formula & space group & method & remark & formation energy from the elements [eV per atom] \\
\hline
Pb2Si3C4Ge & R3m & DFT-LDA & doubtful: it includes the strain energy of another functional's geometry & 0.5 \\
SnGeSi4O12 & C2, #5 & vdW-DF-cx & - & -2.3 \\
ordered GeZr0.5Ti0.5O3 & Amm2, #38 & MACE-MPA-0 (machine-learned potential) & - & -2.4 \\
AgLi3Se2 & Cmme, #67 & DFT (PBEsol) & - & -0.7 \\